Within r2SCAN, CaAlTeO6 (P-31c) is found to have a V/N of 12.3 Å³ per atom.